Calculated properties

PBEsol+D3(BJ) predicts that Sn$_3$SiO$_8$ (space group P$\bar{4}$m2) has a calculated energy gap of 1.95 eV.
DFT-r2SCAN gives CaLaZn(100) surface (space group I4mm) (3.6 Å film) a calculated energy gap of 0.00 eV.
DFT-HSE06 gives Ga$_6$AsP$_5$ (space group R3) a calculated energy gap of 2.05 eV.
DFT-PBEsol predicts that CaMgMo2O8 (space group P422) has a calculated energy gap of 2.56 eV.
DFT-r2SCAN gives La₃MnInS₇ (space group P6₃, no. 173) (remark: not the ground state; doubtful) a calculated energy gap of 1.67 eV.
DFT-HSE06 gives TiAgIn(11$\bar{2}$0) surface (space group P6$_3$/mmc) (7.0 Å film) a calculated energy gap of 0.00 eV.
DFT-HSE06 predicts that Rh$_3$CuZn$_2$(010) surface (space group Cmmm) (12.6 Å film) has a calculated energy gap of 0.00 eV.
DFT-PBEsol predicts that TiRhAs(10$\bar{1}$0) surface (space group P$\bar{6}$2m) (22.3 Å film) has a calculated energy gap of 0.00 eV.
DFT-PBEsol gives La$_5$SnTe$_4$(100) surface (space group I4/m) (10.2 Å film) a calculated energy gap of 0.00 eV.
rev-vdW-DF2 predicts that Mg2AlGaS5 (space group C2/m) has a calculated energy gap of 1.38 eV.
HSE12s+SOC predicts that a sheet of Hf$_2$ZrS$_4$Te$_2$ (space group C2/m) (2 layers) has a calculated energy gap of 0.43 eV.
DFT-r2SCAN gives SrMoO3 (space group Imma) a calculated energy gap of 0.00 eV.
Experimentally, bulk TiCo (Pm-3m) has a band gap of 0 eV (a metal, no gap). HSE12 gives TiCo(001) surface (space group Cmcm) (6.0 Å film) a calculated energy gap of 0.00 eV.
DFT-HSE06 predicts that EuHg(110) surface (space group Pm$\bar{3}$m) (10.7 Å film) has a calculated energy gap of 0.00 eV.
HSE06+D3 predicts that a sheet of CaMgP$_2$Se$_6$ (space group R3) (2 layers) has a calculated energy gap of 3.16 eV.
v2-sregTM gives the (100) surface of SrAg4 (space group I4/mmm) (6.4 Å film) a calculated energy gap of 0.00 eV.